hybrid DFT (HSE06) run on SeS2 (space group P1), (100) surface, ending in S over S and S, from the bulk band edges finished: ionisation energy = 6.20 eV